According to HSE06 ΔSCF on r2SCAN+rVV10 geometries, a surface O atom (bonded to H, and to C of the adsorbate; donating an H bond to O; 1.1 Å below the adsorbate-free surface's top heavy atom) beside reacted HCHO (turned into CH3O2 (with OH from the slab, on Al)) on a-Al2O3 (7.2 OH/nm²) (coverage 0.90 per nm²) (remark: one small patch, and a learned potential made the glass; the surface is metastable, as it has a lower form; other products may be lower) has a BE(O 1s) relative to E_vac of the surface prior to adsorption (single-line experimental calibration) of 537.68 eV and an O 1s BE shift from the substrate signal of 1.69 eV.
At the ωB97M-V//ωB97X-D3(BJ) level, gaseous GaH2(NMe3) (name: dihydrido(trimethylamine)gallium) shows a Ga 4p character of the excess-electron orbital in the relaxed anion of 58 %, a Ga 4s character of the excess-electron orbital in the relaxed anion of 25 %, a H 1s character of the excess-electron orbital in the relaxed anion of 15 % and a r_rms (added-electron orbital, anion at its optimized geometry) of 2.1 Å.
According to r2SCAN+rVV10, atomic H adsorbed on fluorinated bixbyite In2O3(111), with 3.4 bridging F per nm² (coverage 0.56 per nm²) (remark: not checked against measurements; a self-trapped state could be lower; the gap nearly closes, so it's sensitive to the cell and method) has an electronic adsorption energy ΔE_ads, exothermic negative of -3.00 eV and an adsorption energy E_ads, with ½ E(H2) as the adsorbate reference of -0.66 eV.
At the DFT-r2SCAN level, an O atom (neighbours Ga at 1.88 Å (which has 3 O), Zn at 2.07 Å (4 O), Zn at 2.08 Å (4 O), In at 2.20 Å (5 O); 2.66 Å from the defect) at an O vacancy (charge +1; the missing O was bonded to 1 In, 1 Ga and 2 Zn; nearest metals Ga at 1.8 Å, In at 2.0 Å, Zn at 2.1 Å, Zn at 2.1 Å and Zn at 3.5 Å) in amorphous InGaZnO_x (In/Ga/Zn molar ratio 1/3/6) (remark: not checked against measurements; a learned potential made the glass; this form is never the stable one in HSE06) shows an A_iso(¹⁷O) of -73.4 MHz, a ¹⁷O hyperfine tensor eigenvalue closest to zero of -62.0 MHz, a ¹⁷O hyperfine coupling Ayy (intermediate-magnitude principal value) of -62.2 MHz and a ¹⁷O hyperfine principal value (largest in magnitude) of -95.9 MHz.